CrPd<sub>6</sub>Au<sub>3</sub> in P2<sub>1</sub>/m / r²SCAN / average volume of chromium atoms by Bader partitioning 11.1 Å3 / average volume of palladium atoms by Bader partitioning 15.6 Å3 / average volume of gold atoms by Bader partitioning 17.5 Å3
PbCe4S8 in C2/m, #12 / r2SCAN+rVV10 / 6s orbital population per Pb atom (occupied states) 1.9 / E<sub>F</sub>-referenced center of mass of the occupied Pb 6s partial DOS -7.17 eV / 6p orbital population per Pb atom (occupied states) 1.4 / 5d orbital population per Ce atom (occupied states) 1.9 / 4f orbital population per Ce atom (occupied states) 1.1 / E<sub>F</sub>-referenced center of mass of the occupied Ce 4f partial DOS -0.83 eV
In<sub>2</sub>CrCl<sub>4</sub> in I4/mmm / r2SCAN+U+rVV10 / formation energy -1.08 eV/atom
La<sub>4</sub>N<sub>2</sub>Te<sub>3</sub> in Pnma / r2SCAN+rVV10 / m<sub>e</sub>*[001] 0.71 m₀ / electron mass parallel to the a-axis 0.78 m₀ / b-axis electron effective mass 0.93 m₀